orthorhombic HgZn2S2Se in #44 by PBEsol => formation energy -0.58 eV atom⁻¹
B2 FeRh in Pm-3m by PBE => formation energy -0.06 eV atom⁻¹
MnGeCl6 in R3 by rev-vdW-DF2 => formation energy -1.01 eV atom⁻¹
rhombohedral LaYB6C6 in #160 by optB88-vdW (remark: doubtful: it includes the strain energy of another functional's geometry) => formation energy -0.15 eV atom⁻¹
monoclinic PdTa2S5Se in #8, 2D slab, thickness 1 layer by rVV10 (remark: doubtful: it includes the strain energy of another functional's geometry) => formation energy -0.79 eV atom⁻¹
HfTiSi2 in P21/m by PBE => formation energy -0.77 eV atom⁻¹
In3GaTeSe3 in P3m1 by vdW-DF2 (remark: doubtful: it includes the strain energy of another functional's geometry) => formation energy -0.40 eV atom⁻¹
tetragonal LaPd2Ge2 in #139 by PBE => formation energy -0.85 eV atom⁻¹
triclinic Te4Se5 in #1 by PBEsol => formation energy -0.02 eV atom⁻¹
rock-salt silver(I) chloride in #225 by r2SCAN => formation energy -0.62 eV atom⁻¹; vs experiment: formation enthalpy = -127 kJ/mol, or -0.6581 eV/atom (cubic, 298 K)
monoclinic Ba2LaTaO6 in #12 by PBEsol (remark: doubtful: it includes the strain energy of another functional's geometry) => formation energy -3.30 eV atom⁻¹
Au3CuSn4 in P-3m1 by PBEsol => formation energy -0.19 eV atom⁻¹
GaSBr in Pmmn by rev-vdW-DF2 => formation energy -0.80 eV atom⁻¹
orthorhombic Co4Pt3Cu5 in #25 by PBE => formation energy 0.05 eV atom⁻¹
HfZrN2 in P-6m2 by PBEsol => formation energy -1.94 eV atom⁻¹
monoclinic Mg3BeO4 in #8 by r2SCAN (remark: doubtful: it includes the strain energy of another functional's geometry) => formation energy -2.83 eV atom⁻¹
ZnSiCS in R3m, sheet, 1 layer by LDA (remark: doubtful: it includes the strain energy of another functional's geometry) => formation energy 0.32 eV atom⁻¹
CdSiNSb in P3m1 by r2SCAN => formation energy 0.02 eV atom⁻¹
CuPt-ordered InGaP2 in R3m by PBE => formation energy -0.29 eV atom⁻¹
trigonal Cd2Hg4S3Te3 in #156 by PBE+D3(BJ) (remark: doubtful: it includes the strain energy of another functional's geometry) => formation energy -0.28 eV atom⁻¹
trigonal CdZn3O4 in #156 by SevenNet-l3i5+D3(BJ) (machine-learned potential) => formation energy -1.31 eV atom⁻¹
YInO3 in Pm by SevenNet-0 (machine-learned potential) => formation energy -2.49 eV atom⁻¹
orthorhombic Co3Fe3P4 in #25 by LDA (remark: doubtful: it includes the strain energy of another functional's geometry) => formation energy -0.57 eV atom⁻¹
AgAl3 in P2/c by PET-OMAD-S (machine-learned potential) => formation energy -0.01 eV atom⁻¹